CaLaPd5As2 in P4/mmm, neutral As interstitial, 36-atom cell, from the pure elements | GGA-PBEsol | E_f: 1.92 eV